Simulation summary

Hf3TiO8 [Amm2], same cell size and shape as Hf3ZrO8 by DFT-PBEsol → calculated lowest direct bandgap 2.700 eV
Mo2S3Se [R3m] by PBE+D3(BJ) → calculated lowest direct bandgap 1.329 eV
Pb2HfTiO6 [Fm-3m] by DFT-HSE06 (remark: doubtful: the step to a band edge, which was taken from another method's bands, may not hold here) → calculated lowest direct bandgap 4.000 eV
Al4TeSeS2 [P3m1], uniaxial [11-20] strain of +3% by DFT-HSE06 → calculated lowest direct bandgap 1.728 eV
Sn2Ge3SiN8 [Cm], uniaxial [001] strain of +2.4% by HSE06@PBE → calculated lowest direct bandgap 2.094 eV
Na2Pt [P6_3/mmc] by LAK → calculated lowest direct bandgap 0.542 eV
MgZnSi2O6 [Pmc2_1] by HSE06@PBE → calculated lowest direct bandgap 6.375 eV
Al4PAs3 [Pmm2], same cell size and shape as Ga4PAs3 by PBE0 → calculated lowest direct bandgap 2.761 eV